## CH3CH2I* → CH2CH2I* + H* on Mo(110) precovered with 5.3 Br/nm², surface cell area 1.12 nm²
r²SCAN+rVV10//rev-vdW-DF2 results
remark: the same calculation in rev-vdW-DF2 missed its lab check on clean surfaces' barriers; the layer rearranges into a higher form than its reference, and a lower one may exist; the clean surface's value is doubtful; the saddle is mainly another motion than the bond's breaking; further bonds break past the saddle
change in transition-state energy from the clean surface, with both energies relative to the gas: 0.92 eV

## reaction Ru(cymene)(tmm)* → Ru(cyclo[C(CH(CH3)2)CHCHC(CH2)CHCH])(tmm)* + H* on Ru(0001) precovered with 7.5 CO per nm², 1.59 nm² cell, cymene: p-cymene, tmm: trimethylenemethane
RPBE//rev-vdW-DF2 results
change in transition-state energy from the clean surface, with both energies relative to the gas: 2.15 eV

## reaction (CH3)2NNH2* → N(CH3)2* + NH2* on Ir(111) precovered with 2.5 Me-amd per nm², 1.61 nm² cell, Me-amd: N,N'-dimethylacetamidinate
r²SCAN+rVV10//rev-vdW-DF2 results
remark: the same calculation in rev-vdW-DF2 missed its lab check on clean surfaces' barriers; the clean surface's cell may differ in width
change in transition-state energy from the clean surface, with both energies relative to the gas: 0.81 eV

## SiHCl3(ad) → SiCl3(ad) + H(ad) on Co/Si-terminated CoSi(100) precovered with 8.5 × 10¹⁴ Cl atoms/cm², surface cell area 1.17 nm²
rev-vdW-DF2 results
remark: this method missed its lab check on clean surfaces' barriers; the layer rearranges into a higher form than its reference, and a lower one may exist; it binds differently on the clean surface; the clean surface's value is doubtful
change in transition-state energy from the clean surface, with both energies relative to the gas: 2.74 eV